We ran LDA on WIrO4 (P-6m2) and found that its calculated band gap is 0.00 eV.